Simulation summary

K₄O₁₂Zr₅ (P3̄m1) was studied in r2SCAN meta-GGA, where its ab-plane effective electron mass equals 1.7 m_0 and its electron effective mass along the c axis equals 2.4 m_0.
HgIn₂SSe₃ (P1) was studied in r²SCAN+rVV10, where its electron effective mass me* at 20° from a equals 0.12 m_0, its effective mass mn* for electrons 13° away from [011] equals 0.13 m_0 and its effective mass mn* for electrons 16° away from [111̄] equals 0.18 m_0.
Within r²SCAN+U, YBiFe2O6 (R3) is found to have an ab-plane effective electron mass of 5.1 m_0 and an electron effective mass along the c axis of 2.6 m_0.
Within r²SCAN+rVV10, HfMnSe₅Sr₂ (Cmc2₁) is found to have an electron mass parallel to the a-axis of 0.20 m_0, an electron effective mass along the c axis of 1.1 m_0 and an electron effective mass along [010] of 5.1 m_0.
Within r²SCAN+U, MnCr2F8 (I-42m) is found to have an ab-plane effective electron mass of 3.4 m_0 and an electron effective mass along the c axis of 3.9 m_0.
LaSe₆Y₃ (P2₁/m) was studied in r²SCAN+rVV10, where its electron effective mass along [010] equals 0.43 m_0, its electron effective mass at 18° from the normal to the ab plane equals 0.91 m_0 and its electron effective mass me* at 18° from a equals 1.6 m_0.
Within r2SCAN meta-GGA, KO₆PaW (Imma) is found to have an electron mass parallel to the a-axis of 0.65 m_0, an electron effective mass along the c axis of 1.1 m_0 and an electron effective mass along [010] of 2.1 m_0.
Within r²SCAN+rVV10, Ag₂Cs₃NaP₂ (Pm) is found to have an electron effective mass along [010] of 0.31 m_0, an effective mass mn* for electrons 13° away from [101̄] of 0.56 m_0 and an effective mass mn* for electrons 11° away from [101] of 0.72 m_0.
Within r²SCAN+rVV10, Tl2PbPo2 (R-3m) is found to have an ab-plane effective electron mass of 0.19 m_0 and an electron effective mass along the c axis of 0.15 m_0.
Cs₂LaNpSe₄ (P3̄m1) was studied in r²SCAN+rVV10, where its ab-plane effective electron mass equals 0.41 m_0 and its electron effective mass along the c axis equals 0.65 m_0.
CaSeO3 (P21/c) was studied in r2SCAN meta-GGA, where its electron effective mass at 3° from the normal to the ab plane equals 0.97 m_0, its electron effective mass me* at 3° from a equals 1.3 m_0 and its electron effective mass along [010] equals 5.4 m_0.
O₉P₂SrV₂ (Pnma) was studied in r²SCAN+U, where its electron effective mass along [010] equals 39 m_0.
ErSc2In3Se6 (C2/m) was studied in r²SCAN+rVV10, where its electron effective mass along [010] equals 0.69 m_0, its electron effective mass me* at 2° from a equals 0.70 m_0 and its electron effective mass at 2° from the normal to the ab plane equals 5.2 m_0.
Within r²SCAN+rVV10, C₁₂H₁₂Br₂CuN₂ (C2/c) is found to have an electron effective mass along [010] of 7.6 m_0 and an electron effective mass at 31° from the normal to the ab plane of 34 m_0.
CdV2(P2O7)2 (P-1) was studied in r²SCAN+U, where its effective mass mn* for electrons 4° away from [111̄] equals 11 m_0.
Within r2SCAN meta-GGA, Ca₂Na₃PaS₆ (C2/m) is found to have an electron effective mass me* at 8° from a of 45 m_0 and an electron effective mass along [010] of 47 m_0.
Within r²SCAN+U+rVV10, Cl₄CrF₂Rb₂ (Fmmm) is found to have an electron effective mass along [010] of 7.7 m_0 and an electron mass parallel to the a-axis of 9.1 m_0.
C₁₂H₁₀O₁₆Tb₂ (P1̄) was studied in r²SCAN+rVV10, where its effective mass mn* for electrons 20° away from [101̄] equals 3.5 m_0, its effective mass mn* for electrons 14° away from [101] equals 10 m_0 and its me* at 14° from the (010) plane normal equals 23 m_0.
BaLiLuS₃ (Cmcm) was studied in r2SCAN meta-GGA, where its electron mass parallel to the a-axis equals 0.30 m_0, its electron effective mass along [010] equals 0.58 m_0 and its electron effective mass along the c axis equals 0.81 m_0.
Within r2SCAN meta-GGA, Cs₂O₁₂TiW₃ (R3̄m) is found to have an ab-plane effective electron mass of 0.94 m_0 and an electron effective mass along the c axis of 6.9 m_0.
AgBr₂Cu (Cm) was studied in r²SCAN+rVV10, where its electron mass parallel to the a-axis equals 0.32 m_0, its electron effective mass along [010] equals 0.37 m_0 and its effective mass of electrons along the ab-plane normal equals 0.48 m_0.
GaGe₂NdO₇ (P2₁/c) was studied in r2SCAN meta-GGA, where its electron effective mass along [010] equals 0.36 m_0, its me* at 3° from c equals 0.38 m_0 and its electron effective mass at 3° from the normal to the bc plane equals 0.42 m_0.
Ba₂S₄SnSr (Imma) was studied in r²SCAN+rVV10, where its electron effective mass along [010] equals 0.48 m_0, its electron mass parallel to the a-axis equals 0.52 m_0 and its electron effective mass along the c axis equals 0.57 m_0.
α-cadmium indium selenide was studied in r²SCAN+rVV10, where its ab-plane effective electron mass equals 0.17 m_0 and its electron effective mass along the c axis equals 0.15 m_0. Experiment gives it an electron mass of 0.15 m_e (α, 300 K, thermoelectric power).